First-principles data

Formula  System  Theory  Remark  Result
gas-phase reaction MoOF4 + Si(NH2)4 → MoO(NHSi(NH2)3)F3 + HF  second reactant: a molecular model of an amino group; surface modeled: silicon nitride  ωB97X-V  the new group bends back onto the metal, which a surface may not allow  length of the new molybdenum–nitrogen bond in the first reaction product 1.93 angstrom; MBO of the newly formed Mo–N bond in product 1 1.10; q_Hirshfeld(Mo) in product 1 0.99 e
the gas-phase ligand exchange MoO2I2 + SiH3N(CH3)2 → MoO2(N(CH3)2)I + SiH3I  -  ωB97X-D3(BJ)  -  length of the new molybdenum–nitrogen bond in the first reaction product 1.89 angstrom; MBO of the newly formed Mo–N bond in product 1 1.06; q_Hirshfeld(Mo) in product 1 0.81 e; length of the newly formed Si–I bond in the second product 2.42 angstrom; Mayer bond order of the new Si-I bond in the second product 1.14; Si Hirshfeld charge (product 2) 0.28 e